Simulation summary

Formula	Space group	Method	Result
magnesium tin sulfide MgSnS2	No. 62	evGW0	computed E_g 3.12 eV
intermetallic Ba3MgAu5	No. 59	DFT-r2SCAN	ρ_calc 9.03 g/cm³; formation energy ΔE_cp relative to the most competing phases 6 meV/atom; cohesive energy 3.54 eV/atom; D(E_F) 0.43 per eV per atom
KNa2PO4	No. 121	DFT-r2SCAN	ρ_calc 2.70 g/cm³; formation energy ΔE_cp relative to the most competing phases -3 meV/atom; cohesive energy 4.60 eV/atom
strontium rhodium oxide Sr3Rh2O9	No. 167	DFT-HSE06	computed minimum vertical gap between the valence and conduction bands 2.10 eV